Calculations on the gas-phase reaction Al(CH3CH(CH2)CH3)2(CH3O) → Al(CH3CH(CH2)CH3)(CH3O)(CH3) + CH3CHCH2 with r2SCAN+rVV10//PBE0-D3(BJ) (remark: the same calculation in ωB97M-V missed its lab check) yield an enthalpy of reaction at 298 K of 79.3 kJ mol⁻¹. With CCSD(T)//PBE0-D3(BJ), we obtain for the gas-phase reaction AlH(CH3)Br → Al(CH3) + HBr (remark: the same calculation in ωB97M-V missed its lab check) an enthalpy of reaction at 298 K of 268.3 kJ mol⁻¹. With PW6B95-D3(BJ)//ωB97X-D3(BJ), we obtain for the gas-phase reaction SiCl3(CH2CH2CH3) + Si(OH)2(OSiH3)2 → Si(OH)(OSiH3)2(OSiCl2(CH2CH2CH3)) + HCl (second reactant: a molecular model of a geminal silanol; surface modeled: silica) (remark: not checked against measurements) a ΔH_rxn at 298 K of -47.0 kJ mol⁻¹. Calculations on the gas-phase oxidative addition RhH(CO)3 + HCl → RhH2Cl(CO)3 with PBE0-D3(BJ)//ωB97X-D3(BJ) (remark: the same calculation in ωB97M-V missed its lab check on transition metals' reaction enthalpies) yield a ΔH_rxn at 298 K of -26.0 kJ mol⁻¹. With PBE0-D3(BJ), we obtain for the gas-phase reaction WBr4 + NH3 → WBr3(NH2) + HBr (remark: not checked against measurements) an enthalpy of reaction at 298 K of 50.9 kJ mol⁻¹ and a ΔrS(298 K, 1 bar) of 22 J/(mol K). With PBE0-D3(BJ), we obtain for the gas-phase reaction SnH3(OH) → SnH2 + H2O (remark: not checked against measurements) an enthalpy of reaction at 298 K of 90.0 kJ mol⁻¹ and a ΔrS(298 K, 1 bar) of 131 J/(mol K). Calculations on the gas-phase reaction Al(iPr-amd)Cl2 → AlCl2 + iPr-amd (iPr-amd: N,N'-diisopropylacetamidinate) with r2SCAN+rVV10//PBE0-D3(BJ) (remark: not checked against measurements) yield an enthalpy of reaction at 298 K of 503.7 kJ mol⁻¹. Calculations on the gas-phase reaction BeEt2 → BeHEt + C2H4 with r2SCAN-D4//PBE0-D3(BJ) (remark: not checked against measurements) yield an enthalpy of reaction at 298 K of 131.4 kJ mol⁻¹. Calculations on the gas-phase reaction Al(CH3)Cl2 → AlCl + CH3Cl with rev-vdW-DF2//PBE0-D3(BJ) (remark: not checked against measurements) yield an enthalpy of reaction at 298 K of 268.1 kJ mol⁻¹. Calculations on the gas-phase reaction CH3CHNH → CH2CHNH + H with r2SCAN-D4//PBE0-D3(BJ) (remark: not checked against measurements) yield an enthalpy of reaction at 298 K of 359.0 kJ mol⁻¹. Calculations on the gas-phase reaction Hf(CH3O)(MeCp)2(CH3) + B(OH)(OSiH3)2 → Hf(OB(OSiH3)2)(CH3O)(MeCp)(CH3) + MeCpH (second reactant: a molecular model of boron's hydroxyl; surface modeled: silica; MeCpH: 1-methylcyclopentadiene) with PBE0-D3(BJ)//ωB97X-D3(BJ) (remark: not checked against measurements) yield a ΔH_rxn at 298 K of -13.6 kJ mol⁻¹. With r2SCAN-D4//ωB97X-D3(BJ), we obtain for the gas-phase reaction Si(CH3)3(OCH3) + Si(NH2)(OSiH3)3 → Si(CH3)3(NH2) + Si(OCH3)(OSiH3)3 (second reactant: a molecular model of an amino group on oxide; surface modeled: silicon oxynitride) (remark: not checked against measurements) a ΔH_rxn at 298 K of 2.4 kJ mol⁻¹.